Simulation summary

At the optB88-vdW//rev-vdW-DF2 level, the reaction Hf(NH2)Cl* + H* → Hf(NH2)* + HCl* on the Hf/N-terminated HfN(100) surface (remark: the same calculation in rev-vdW-DF2 missed its lab check; the saddle is only one stage's, and another may be higher; freeing the products takes more than this barrier; DFT didn't follow the whole path; a reactant or product has no intact minimum) shows an activation barrier with respect to the separately adsorbed reactants of 3.83 eV. According to r²SCAN+rVV10 with PBEsol's Born charges and ε∞, perovskite CaTiO3 with 1 Ca replaced by La and 1 Ti by Sc in a supercell of 8 formula units (one SQS supercell relaxed to zero stress, P1 symmetry, apc ≤ bpc ≤ cpc, monodomain, fixed-strain response at T = 0 K) (remark: this method missed its lab check; the perovskite cell's tilts and polarity may come from its cation order; a very soft mode makes the permittivity uncertain along one axis; functionals disagree on how polar it is; the cell is polar, so this may be a frozen ferroelectric's response; r2SCAN+rVV10 overestimates undoped CaTiO3's permittivity) has an average static permittivity ⟨εs⟩ of 321, an εs along a of 640, a static permittivity in the b direction of 185 and a total (ionic + electronic) dielectric constant in the c direction of 136. At the PBE0-D3(BJ) on r²SCAN+rVV10 geometries level, one H2O molecule in glassy GeS2 (min.-energy site, 1 cell, d(center–nearest atom) = 2.49 Å in pristine glass, min. contact d(O···Ge) = 1.94 Å) (remark: not checked against measurements; a learned potential made the glass) shows a dissolution energy (referenced to the free gas, negative if favorable) of -1.41 eV. At the ωB97M-V/C-PCM//B3LYP-D4 level, the aqueous cleavage of the Ge-Si bond of Ge(OH)-Si at a corner of a ten-atom cage cut from silicon and capped with H, as on a (111) face, with Si elsewhere (a cluster model of SiGe) by water (direct reaction in pure water with 3 more waters included explicitly, no intermediate adduct) (remark: this method missed its lab check; the change with temperature is unreliable; ωB97M-V's barriers for Ge and SiGe are far above those from measured etch rates) shows a lg(k/s⁻¹) per bond from Eyring theory in pure H2O at 80 °C of -12.5 and a lg(k/s⁻¹) per bond from Eyring theory in pure H2O at 160 °C of -9.3. At the r²SCAN+rVV10 level, an N atom (bonded to 2 C and Hf, and to W of the surface) of intact adsorbed HfCp(NMe2)3 on clean (110) surface of tungsten (θ = 0.88 nm⁻²) (remark: partly dissociated, with a bond stretched by over 18%) shows an interatomic distance between bonded N and C atoms of 1.47 Å, an interatomic distance between bonded N and Hf atoms of 2.26 Å, an adsorbate–substrate bond distance d(N–W) of 2.21 Å and a perpendicular height above the outermost heavy atom of the adsorbate-free substrate of 2.4 Å. At the r²SCAN+rVV10 level, In-doped rocksalt Zn0.67Mg0.33O with In on 12.5% of cation sites and charge-compensating cation vacancies on 6.25% (stress-free, Zn23Mg16In6O48 SQS supercell, one configuration) (remark: not checked against measurements) shows a lattice constant a of 4.290 Å. At the HSE06 on r²SCAN+rVV10 geometries level, zinc blende GaN with Li on 4.17% of the cation sites and Si on 8.33% of the cation sites (stress-free, one quasi-random Ga42Si4Li2N48 cell) (remark: not checked against measurements) shows an E_VBM − E_VBM(wurtzite), aligned at the anions of 0.06 eV and a CBM relative to wurtzite CBM (aligned at the anions) of -0.21 eV. At the rev-vdW-DF2 level, the dissociation of adsorbed SiH2Cl2 into adsorbed SiHCl2 and H on the F-covered, Si-terminated NbSi2(10-12) surface (16.3 F nm⁻²) (periodic surface cell of 1.53 square nanometres) (remark: this method missed its lab check on clean surfaces' barriers; the surface itself rearranges; the layer rearranges into a lower form than its reference; it may split as it lands; the layer has a lower arrangement that the search missed; counts from the reactant's rearranged layer; may include a further rebuilding of the surface; no saddle, and the path may rise further) shows an Ea along the proposed path (from the adsorbed reactant) of 1.36 eV. According to LAK, F on N's site in a stack of amorphous HfO2 and amorphous SiO2 between TiN(001) electrodes with 1.7 more O per nm² (in the electrode's outer plane at interface 1 (with the amorphous HfO2), at a site bonded to 5 Ti, 8.6×10¹³ per cm²) (remark: one site in one model) has a fluorine Bader charge of -0.87 e. According to PBEsol on HSE06 geometries, a H–Mg defect pair (H_i–Mg_B) in h-boron nitride (at the measured lattice, charge -1, spin 1/2, about Cs symmetry, nucleus: N with 2 B at 1.39 to 1.40 Å and 1 Mg at 1.95 Å, 3.97 Å from the atom with the most spin, mean of 2 alike) (remark: this charge is never the stable one) has an isotropic part of the nitrogen-14 hyperfine tensor of 0.88 MHz, a ¹⁴N anisotropic hyperfine constant b (A∥ = a + 2b) of 0.17 MHz, an e²Qq/h (¹⁴N) of -2.73 MHz and a net spin within the atom's Voronoi cell of 0.002 electrons. According to DFT-HSE06, Zn-site C (CZn) in zinc-blende ZnSe (remark: the host's gap may be too narrow) has a transition level (1+/1−) above Ev of 1.39 eV and a transition level (1+/1−) below Ec of 1.03 eV. According to rev-vdW-DF2, an ordered monolayer of the phosphonic acid C6H2F5O3P (R-PO(OH)2 → RPO3H* + ½ H2, R = pentafluorophenyl) on clean RuAl(110) surface (surface density 2.66 molecules per nm², 1 in each cell) (remark: not checked against measurements; r2SCAN+rVV10's magnetism here may be an artefact) has a reaction energy per molecule relative to the uncoated surface and gas-phase molecules (negative = favorable) of -2.11 eV, an area-normalised energy of reaction between the uncoated substrate and the vapour (negative when exothermic) of -5.6 eV/nm² and a work function of the surface without the monolayer of 4.95 eV.